When TaW3 (No. 71) ((001) plane strained biaxially by +2%) is calculated with rev-vdW-DF2, the lowest zone-center optical phonon frequency (negative if imaginary) is 146.9 1/cm.
When Rh2CuV (Fm-3m) is calculated with PET-MAD-S 1.6 (machine-learned potential), the lowest zone-center optical phonon frequency (negative if imaginary) is 179.0 1/cm.